First-principles data

Task: estimate the DFT-PBE result for a sheet of TiSnS₄.
Answer: lattice parameter a 3.549 Å, lattice constant b 6.300 Å, average nearest-neighbor distance 2.485 Å, distance between the outermost atomic planes 2.905 Å, minimum first-shell coordination distance d_min of Sn 2.551 Å and maximum first-shell Sn–neighbour separation r_max 2.625 Å

Q: What does SevenNet-l3i5 (machine-learned potential) give for ordered Ga₀.₅Al₁.₅Se₃ (space group R3̄)?
A: The average volume per atom is 22.2 Å³/atom.